Relaxed structures from a DFT study of interstitial C at the threading edge (a-type) dislocation in AlN (P63mc)

They can include metastable forms and reference structures, such as a clean host or a free molecule. Learned potentials proposed many of the starting structures, and made any amorphous part.

The host after the guest has left (340 Al and 340 N atoms), relaxed in r2SCAN:
680
Lattice="26.4386 0 -0.0002 1.6211 26.9622 -0.0001 0 0 9.9566" pbc="T T T"
Al 20.352 21.893 0.012
Al 23.982 21.873 0.008
N 8.979 9.056 1.819
N 22.187 16.238 1.837
N 20.887 19.106 1.843
N 23.487 19.096 1.841
N 18.921 0.2 1.896
N 22.189 0.175 1.896
N 15.624 0.339 1.897
N 25.484 0.263 1.896
N 2.37 0.421 1.895
N 12.3 0.535 1.898
N 5.698 0.586 1.897
N 8.998 0.646 1.898
N 20.57 2.828 1.892
N 23.809 2.842 1.892
N 0.642 2.939 1.894
N 17.325 2.899 1.894
N 3.96 3.102 1.896
N 14.035 3.055 1.897
N 7.325 3.299 1.899
N 10.681 3.274 1.899
N 19.007 5.518 1.89
N 22.189 5.485 1.888
N 25.38 5.53 1.89
N 15.804 5.63 1.895
N 2.168 5.654 1.895
N 12.529 5.836 1.903
N 5.464 5.868 1.903
N 8.982 6.241 1.929
N 20.658 8.188 1.88
N 23.724 8.19 1.88
N 17.613 8.28 1.881
N 26.777 8.288 1.88
N 3.333 8.475 1.877
N 14.624 8.457 1.878
N 11.749 8.73 1.856
N 6.203 8.761 1.853
N 22.19 10.884 1.87
N 19.208 10.951 1.872
N 25.174 10.951 1.872
N 1.679 11.14 1.875
N 16.268 11.134 1.875
N 4.583 11.385 1.869
N 13.365 11.369 1.87
N 7.482 11.623 1.855
N 10.476 11.615 1.856
N 20.714 13.607 1.861
N 23.663 13.604 1.86
N 17.802 13.809 1.872
N 26.577 13.804 1.87
N 3.048 14.041 1.873
N 14.895 14.037 1.874
N 5.98 14.244 1.869
N 11.97 14.239 1.869
N 8.977 14.311 1.867
N 25.051 16.449 1.861
N 19.324 16.463 1.863
N 1.508 16.703 1.874
N 16.428 16.711 1.875
N 4.457 16.889 1.875
N 13.485 16.892 1.875
N 7.462 16.986 1.874
N 10.486 16.987 1.875
N 26.301 19.349 1.872
N 18.066 19.368 1.874
N 2.837 19.52 1.879
N 15.096 19.537 1.88
N 5.89 19.631 1.88
N 12.054 19.642 1.881
N 8.974 19.674 1.881
Al 22.184 20.656 1.868
N 23.974 21.839 1.903
N 20.366 21.856 1.902
N 27.33 22.047 1.896
N 17.024 22.084 1.897
N 4.157 22.208 1.891
N 13.778 22.242 1.891
N 7.376 22.302 1.889
N 10.574 22.316 1.889
N 22.171 24.46 1.901
N 25.502 24.542 1.9
N 18.842 24.585 1.901
N 2.403 24.716 1.895
N 15.514 24.786 1.896
N 5.708 24.872 1.893
N 12.233 24.925 1.895
N 8.977 24.954 1.894
Al 18.935 2.008 2.472
Al 22.189 1.981 2.472
Al 15.654 2.144 2.473
Al 25.461 2.062 2.473
Al 2.331 2.215 2.474
Al 12.329 2.344 2.474
Al 5.67 2.391 2.473
Al 8.999 2.463 2.473
Al 20.59 4.627 2.474
Al 23.793 4.64 2.474
Al 0.58 4.733 2.475
Al 17.382 4.698 2.475
Al 3.855 4.891 2.478
Al 14.131 4.851 2.477
Al 7.224 5.096 2.494
Al 10.791 5.066 2.5
Al 19.105 7.314 2.477
Al 22.191 7.28 2.476
Al 25.282 7.325 2.477
Al 1.908 7.445 2.48
Al 16.05 7.425 2.48
Al 4.901 7.634 2.482
Al 13.06 7.608 2.482
Al 7.715 7.938 2.49
Al 10.226 7.912 2.487
Al 20.68 9.978 2.475
Al 23.7 9.979 2.475
Al 17.683 10.075 2.476
Al 26.702 10.082 2.476
Al 3.214 10.274 2.475
Al 14.737 10.259 2.475
Al 6.112 10.535 2.472
Al 11.837 10.511 2.471
Al 8.976 10.756 2.47
Al 19.207 12.734 2.473
Al 22.188 12.661 2.471
Al 25.171 12.733 2.472
Al 1.663 12.936 2.473
Al 16.281 12.933 2.473
Al 4.574 13.172 2.473
Al 13.371 13.16 2.473
Al 7.494 13.375 2.475
Al 10.457 13.368 2.475
Al 20.701 15.371 2.467
Al 23.67 15.366 2.467
Al 17.805 15.601 2.471
Al 26.571 15.594 2.471
Al 3.038 15.834 2.474
Al 14.902 15.833 2.474
Al 5.984 16.019 2.475
Al 11.962 16.016 2.475
Al 8.975 16.082 2.475
Al 22.184 17.972 2.453
Al 19.406 18.248 2.463
Al 24.962 18.23 2.462
Al 1.404 18.496 2.474
Al 16.528 18.508 2.474
Al 4.394 18.674 2.474
Al 13.546 18.679 2.474
Al 7.442 18.767 2.474
Al 10.505 18.769 2.474
Al 18.615 21.107 2.452
Al 25.733 21.083 2.45
Al 2.579 21.292 2.466
Al 15.348 21.313 2.466
Al 5.793 21.414 2.47
Al 12.153 21.426 2.47
Al 8.977 21.459 2.471
Al 20.483 23.649 2.464
Al 23.853 23.631 2.464
Al 27.216 23.831 2.468
Al 17.13 23.874 2.468
Al 4.091 23.994 2.47
Al 13.841 24.033 2.471
Al 7.358 24.092 2.471
Al 10.597 24.107 2.471
Al 22.171 26.283 2.468
Al 25.472 26.348 2.47
Al 18.87 26.395 2.47
Al 2.361 26.509 2.472
Al 15.547 26.588 2.471
Al 5.685 26.668 2.471
Al 12.249 26.728 2.471
Al 8.978 26.755 2.471
N 7.686 7.843 4.342
N 10.259 7.825 4.342
N 8.976 10.726 4.328
N 20.689 15.341 4.343
N 23.681 15.337 4.342
N 22.183 17.91 4.299
N 19.402 18.213 4.341
N 24.967 18.195 4.338
N 18.934 2.028 4.383
N 22.191 2.001 4.382
N 25.463 2.087 4.382
N 2.332 2.244 4.384
N 15.651 2.168 4.385
N 5.673 2.419 4.389
N 12.322 2.37 4.389
N 8.998 2.486 4.389
N 20.592 4.639 4.378
N 17.386 4.711 4.38
N 23.792 4.654 4.377
N 0.576 4.75 4.379
N 3.849 4.912 4.384
N 14.134 4.869 4.385
N 7.235 5.125 4.392
N 10.769 5.102 4.392
N 19.11 7.312 4.369
N 22.191 7.281 4.369
N 25.277 7.325 4.369
N 1.893 7.437 4.367
N 16.064 7.414 4.368
N 4.868 7.608 4.361
N 13.091 7.581 4.362
N 20.678 9.967 4.363
N 23.703 9.97 4.363
N 17.677 10.059 4.364
N 26.707 10.067 4.363
N 14.731 10.237 4.364
N 3.219 10.253 4.364
N 6.116 10.505 4.352
N 11.833 10.482 4.354
N 22.187 12.645 4.355
N 19.194 12.713 4.358
N 25.183 12.714 4.357
N 1.678 12.914 4.362
N 16.266 12.91 4.363
N 13.357 13.138 4.362
N 4.588 13.151 4.361
N 10.449 13.348 4.351
N 7.5 13.355 4.351
N 17.793 15.577 4.358
N 26.583 15.571 4.357
N 3.048 15.815 4.364
N 14.892 15.813 4.365
N 5.991 16.005 4.362
N 11.955 16.001 4.362
N 8.974 16.071 4.361
N 1.398 18.481 4.367
N 16.533 18.49 4.368
N 4.391 18.668 4.37
N 13.548 18.671 4.37
N 7.442 18.765 4.37
N 10.506 18.766 4.37
N 18.625 21.112 4.393
N 25.72 21.089 4.393
N 2.568 21.303 4.385
N 15.358 21.321 4.385
N 5.789 21.426 4.38
N 12.157 21.434 4.379
N 8.977 21.47 4.378
N 20.483 23.68 4.388
N 23.851 23.661 4.388
N 17.129 23.897 4.387
N 27.215 23.858 4.385
N 4.091 24.019 4.383
N 7.36 24.113 4.382
N 10.597 24.125 4.382
N 13.841 24.053 4.384
N 22.171 26.306 4.388
N 18.866 26.42 4.387
N 25.474 26.374 4.386
N 2.363 26.54 4.384
N 15.542 26.614 4.387
N 5.688 26.697 4.385
N 8.98 26.779 4.385
N 12.247 26.751 4.386
N 22.179 20.726 4.83
Al 12.54 5.842 4.938
Al 5.449 5.877 4.937
Al 8.977 6.298 4.86
Al 8.978 8.996 4.94
Al 18.918 0.225 4.96
Al 22.19 0.2 4.96
Al 25.487 0.292 4.96
Al 15.619 0.366 4.96
Al 2.373 0.452 4.961
Al 5.7 0.611 4.959
Al 12.296 0.559 4.959
Al 8.997 0.666 4.958
Al 20.57 2.847 4.96
Al 17.325 2.919 4.959
Al 23.81 2.864 4.96
Al 0.642 2.965 4.959
Al 3.959 3.128 4.957
Al 14.034 3.079 4.957
Al 7.324 3.324 4.951
Al 10.679 3.302 4.951
Al 19.012 5.527 4.959
Al 22.19 5.496 4.959
Al 25.376 5.542 4.958
Al 15.814 5.638 4.955
Al 2.157 5.665 4.954
Al 20.659 8.185 4.962
Al 23.723 8.188 4.962
Al 17.616 8.272 4.963
Al 26.774 8.282 4.962
Al 14.63 8.441 4.963
Al 3.326 8.46 4.962
Al 6.207 8.724 4.954
Al 11.746 8.695 4.954
Al 19.201 10.937 4.963
Al 22.189 10.873 4.963
Al 25.181 10.938 4.963
Al 1.689 11.121 4.962
Al 16.258 11.114 4.963
Al 13.353 11.345 4.961
Al 4.595 11.361 4.961
Al 7.492 11.594 4.959
Al 10.463 11.586 4.959
Al 20.706 13.587 4.962
Al 23.669 13.584 4.962
Al 17.789 13.787 4.961
Al 26.59 13.783 4.961
Al 3.063 14.019 4.962
Al 14.88 14.014 4.962
Al 5.992 14.224 4.963
Al 11.956 14.218 4.963
Al 8.976 14.295 4.962
Al 22.186 16.207 4.957
Al 19.32 16.434 4.96
Al 25.054 16.421 4.959
Al 1.514 16.682 4.964
Al 16.423 16.689 4.964
Al 4.463 16.874 4.966
Al 13.479 16.876 4.966
Al 7.464 16.976 4.965
Al 10.484 16.977 4.965
Al 20.922 19.025 4.971
Al 23.453 19.011 4.972
Al 18.096 19.34 4.972
Al 26.27 19.322 4.971
Al 2.823 19.511 4.97
Al 15.11 19.526 4.97
Al 5.885 19.63 4.967
Al 12.059 19.638 4.967
Al 8.974 19.675 4.966
Al 20.351 21.893 4.99
Al 23.982 21.873 4.986
Al 17.028 22.101 4.968
Al 27.325 22.068 4.968
Al 4.154 22.225 4.965
Al 7.375 22.316 4.964
Al 10.576 22.327 4.964
Al 13.782 22.255 4.965
Al 22.17 24.487 4.962
Al 18.835 24.611 4.964
Al 25.506 24.571 4.964
Al 2.404 24.745 4.963
Al 15.512 24.809 4.962
Al 5.709 24.897 4.962
Al 12.232 24.944 4.962
Al 8.978 24.973 4.962
N 11.749 8.73 6.834
N 6.203 8.761 6.832
N 8.979 9.056 6.797
N 22.19 10.884 6.849
N 25.174 10.951 6.85
N 4.583 11.385 6.847
N 13.365 11.369 6.848
N 7.482 11.623 6.834
N 10.476 11.615 6.834
N 20.714 13.607 6.839
N 23.663 13.604 6.839
N 17.803 13.809 6.85
N 26.577 13.804 6.849
N 5.98 14.244 6.847
N 11.97 14.239 6.848
N 8.977 14.311 6.845
N 22.187 16.238 6.815
N 25.051 16.449 6.839
N 19.324 16.463 6.841
N 20.887 19.106 6.821
N 23.487 19.096 6.819
Al 22.184 20.656 6.845
N 18.921 0.2 6.875
N 22.189 0.175 6.874
N 15.624 0.339 6.876
N 25.484 0.263 6.874
N 2.37 0.421 6.873
N 12.3 0.535 6.876
N 5.698 0.586 6.875
N 8.998 0.646 6.877
N 20.57 2.828 6.87
N 23.809 2.842 6.87
N 0.642 2.939 6.872
N 17.325 2.899 6.872
N 3.96 3.102 6.874
N 14.035 3.055 6.875
N 7.325 3.299 6.877
N 10.681 3.274 6.877
N 19.007 5.518 6.868
N 22.189 5.485 6.866
N 25.38 5.53 6.868
N 15.804 5.63 6.873
N 2.168 5.654 6.873
N 12.529 5.836 6.881
N 5.464 5.868 6.882
N 8.982 6.241 6.907
N 20.658 8.188 6.858
N 23.724 8.19 6.858
N 17.613 8.28 6.859
N 26.777 8.288 6.859
N 3.333 8.475 6.855
N 14.624 8.457 6.857
N 19.208 10.951 6.851
N 1.679 11.14 6.853
N 16.268 11.134 6.854
N 3.048 14.041 6.852
N 14.895 14.037 6.852
N 1.508 16.703 6.853
N 16.428 16.711 6.854
N 4.457 16.889 6.853
N 13.485 16.892 6.854
N 7.462 16.986 6.853
N 10.486 16.987 6.853
N 26.301 19.349 6.851
N 18.066 19.368 6.852
N 2.837 19.52 6.857
N 15.096 19.537 6.858
N 5.89 19.631 6.859
N 12.054 19.642 6.859
N 8.974 19.674 6.859
N 23.974 21.839 6.881
N 20.366 21.856 6.88
N 27.33 22.047 6.874
N 17.024 22.084 6.875
N 4.157 22.208 6.869
N 13.778 22.242 6.87
N 7.376 22.302 6.867
N 10.574 22.316 6.867
N 22.171 24.46 6.879
N 25.502 24.542 6.878
N 18.842 24.585 6.879
N 2.403 24.716 6.873
N 15.514 24.786 6.875
N 5.708 24.872 6.872
N 12.233 24.925 6.873
N 8.977 24.954 6.872
Al 11.837 10.511 7.449
Al 8.976 10.756 7.448
Al 22.188 12.661 7.449
Al 20.701 15.371 7.445
Al 23.67 15.366 7.445
Al 17.805 15.601 7.45
Al 26.571 15.594 7.449
Al 22.184 17.972 7.431
Al 19.406 18.248 7.441
Al 24.962 18.23 7.44
Al 18.615 21.107 7.43
Al 25.733 21.083 7.429
Al 2.579 21.292 7.444
Al 15.348 21.313 7.445
Al 5.793 21.414 7.448
Al 12.153 21.426 7.449
Al 8.977 21.459 7.449
Al 20.483 23.649 7.442
Al 23.853 23.631 7.442
Al 27.216 23.831 7.447
Al 17.13 23.874 7.447
Al 4.091 23.994 7.449
Al 13.841 24.033 7.449
Al 7.358 24.092 7.449
Al 10.597 24.107 7.45
Al 22.171 26.283 7.447
Al 25.472 26.348 7.448
Al 18.87 26.395 7.448
Al 2.361 26.509 7.45
Al 15.547 26.588 7.449
Al 5.685 26.668 7.449
Al 12.249 26.728 7.45
Al 8.978 26.755 7.45
Al 18.935 2.008 7.45
Al 22.189 1.981 7.45
Al 15.654 2.144 7.451
Al 25.461 2.062 7.451
Al 2.331 2.215 7.452
Al 12.329 2.344 7.452
Al 5.67 2.391 7.452
Al 8.999 2.463 7.452
Al 20.59 4.627 7.452
Al 23.793 4.64 7.452
Al 0.58 4.733 7.454
Al 17.382 4.698 7.453
Al 3.855 4.891 7.456
Al 14.131 4.851 7.456
Al 7.224 5.096 7.473
Al 10.791 5.066 7.479
Al 19.105 7.314 7.455
Al 22.191 7.28 7.454
Al 25.282 7.325 7.455
Al 1.908 7.445 7.458
Al 16.05 7.425 7.458
Al 4.901 7.634 7.46
Al 13.06 7.608 7.46
Al 7.715 7.938 7.469
Al 10.226 7.912 7.465
Al 20.68 9.978 7.453
Al 23.7 9.979 7.453
Al 17.683 10.075 7.455
Al 26.702 10.082 7.454
Al 3.214 10.274 7.453
Al 14.737 10.259 7.453
Al 6.112 10.535 7.45
Al 19.207 12.734 7.451
Al 25.171 12.733 7.451
Al 1.663 12.936 7.451
Al 16.281 12.933 7.451
Al 4.574 13.172 7.451
Al 13.371 13.16 7.451
Al 7.494 13.375 7.453
Al 10.457 13.368 7.453
Al 3.038 15.834 7.452
Al 14.902 15.833 7.452
Al 5.984 16.019 7.454
Al 11.962 16.016 7.454
Al 8.975 16.082 7.454
Al 1.404 18.496 7.452
Al 16.528 18.508 7.452
Al 4.394 18.674 7.452
Al 13.546 18.679 7.453
Al 7.442 18.767 7.452
Al 10.505 18.769 7.452
N 19.11 7.312 9.347
N 22.191 7.281 9.347
N 25.277 7.325 9.347
N 1.893 7.437 9.345
N 16.064 7.414 9.346
N 4.868 7.608 9.339
N 13.091 7.581 9.341
N 7.686 7.843 9.32
N 10.259 7.825 9.32
N 20.678 9.967 9.341
N 23.703 9.97 9.341
N 17.677 10.059 9.342
N 26.707 10.067 9.342
N 14.731 10.237 9.343
N 3.219 10.253 9.342
N 6.116 10.505 9.331
N 11.833 10.482 9.332
N 8.976 10.726 9.306
N 22.187 12.645 9.333
N 19.194 12.713 9.336
N 25.183 12.714 9.335
N 1.678 12.914 9.341
N 16.266 12.91 9.341
N 13.357 13.138 9.34
N 4.588 13.151 9.339
N 10.449 13.348 9.33
N 7.5 13.355 9.329
N 20.689 15.341 9.322
N 23.681 15.337 9.321
N 17.793 15.577 9.337
N 26.583 15.571 9.335
N 3.048 15.815 9.342
N 14.892 15.813 9.343
N 5.991 16.005 9.34
N 11.955 16.001 9.34
N 8.974 16.071 9.339
N 22.183 17.91 9.277
N 19.402 18.213 9.319
N 24.967 18.195 9.317
N 1.398 18.481 9.345
N 16.533 18.49 9.346
N 4.391 18.668 9.348
N 13.548 18.671 9.349
N 7.442 18.765 9.348
N 10.506 18.766 9.348
N 18.934 2.028 9.362
N 22.191 2.001 9.361
N 25.463 2.087 9.36
N 2.332 2.244 9.362
N 15.651 2.168 9.363
N 5.673 2.419 9.367
N 12.322 2.37 9.368
N 8.998 2.486 9.368
N 20.592 4.639 9.356
N 17.386 4.711 9.358
N 23.793 4.654 9.356
N 0.576 4.75 9.357
N 3.849 4.912 9.362
N 14.134 4.869 9.363
N 7.235 5.125 9.37
N 10.769 5.102 9.37
N 18.626 21.112 9.371
N 25.72 21.089 9.371
N 2.568 21.303 9.363
N 15.358 21.321 9.363
N 5.789 21.426 9.358
N 12.157 21.434 9.358
N 8.977 21.47 9.356
N 20.483 23.68 9.366
N 23.851 23.661 9.366
N 17.129 23.897 9.365
N 27.215 23.858 9.364
N 4.091 24.019 9.362
N 7.36 24.113 9.36
N 10.597 24.125 9.36
N 13.841 24.053 9.362
N 22.171 26.306 9.366
N 18.866 26.42 9.365
N 25.474 26.374 9.364
N 2.363 26.54 9.362
N 15.542 26.614 9.365
N 5.688 26.697 9.363
N 8.98 26.779 9.363
N 12.247 26.751 9.364
Al 8.977 6.298 9.838
N 22.179 20.726 9.809
Al 18.918 0.225 9.938
Al 22.19 0.2 9.938
Al 25.487 0.292 9.939
Al 15.619 0.366 9.938
Al 2.373 0.452 9.939
Al 5.7 0.611 9.937
Al 12.296 0.559 9.937
Al 8.997 0.666 9.936
Al 20.57 2.847 9.938
Al 17.325 2.919 9.938
Al 23.81 2.864 9.938
Al 0.642 2.965 9.937
Al 3.959 3.128 9.935
Al 14.034 3.079 9.935
Al 7.324 3.324 9.929
Al 10.679 3.302 9.929
Al 19.012 5.527 9.937
Al 22.19 5.496 9.937
Al 25.376 5.542 9.936
Al 15.814 5.638 9.933
Al 2.157 5.665 9.932
Al 12.54 5.842 9.916
Al 5.449 5.877 9.915
Al 20.659 8.185 9.94
Al 23.723 8.188 9.94
Al 17.616 8.272 9.941
Al 26.774 8.282 9.94
Al 14.63 8.441 9.941
Al 3.326 8.46 9.94
Al 6.207 8.724 9.932
Al 11.746 8.695 9.932
Al 8.978 8.996 9.918
Al 19.201 10.937 9.942
Al 22.189 10.873 9.941
Al 25.181 10.938 9.941
Al 1.689 11.121 9.941
Al 16.258 11.114 9.941
Al 13.353 11.345 9.939
Al 4.595 11.361 9.939
Al 7.492 11.594 9.937
Al 10.463 11.586 9.937
Al 20.706 13.587 9.941
Al 23.669 13.584 9.94
Al 17.789 13.787 9.94
Al 26.59 13.783 9.94
Al 3.063 14.019 9.941
Al 14.88 14.014 9.941
Al 5.992 14.224 9.941
Al 11.956 14.218 9.941
Al 8.976 14.295 9.94
Al 22.186 16.207 9.935
Al 19.32 16.434 9.938
Al 25.054 16.421 9.938
Al 1.514 16.682 9.943
Al 16.423 16.689 9.943
Al 4.463 16.874 9.944
Al 13.479 16.876 9.944
Al 7.464 16.976 9.943
Al 10.484 16.977 9.943
Al 20.922 19.025 9.95
Al 26.27 19.322 9.95
Al 2.823 19.511 9.948
Al 15.11 19.526 9.948
Al 5.885 19.63 9.946
Al 12.059 19.638 9.945
Al 8.974 19.675 9.944
Al 17.028 22.101 9.946
Al 27.325 22.068 9.947
Al 4.154 22.225 9.943
Al 7.375 22.316 9.942
Al 10.576 22.327 9.942
Al 13.782 22.255 9.943
Al 22.17 24.487 9.941
Al 18.835 24.611 9.942
Al 25.506 24.571 9.942
Al 2.404 24.745 9.942
Al 15.512 24.809 9.941
Al 5.71 24.897 9.941
Al 12.232 24.944 9.94
Al 8.978 24.973 9.94
Al 23.453 19.011 9.95
Al 18.096 19.34 9.95
